| Compound | Space group | System | Method | Calculated band-gap energy [eV] |
|---|---|---|---|---|
| InGaSe2 | - | 2D sheet, two layers, parallel, Se over Ga | HSE06+D3(BJ) | 1.88 |
| Ir2PtNi | I-4m2 | - | HSE06 | 0.00 |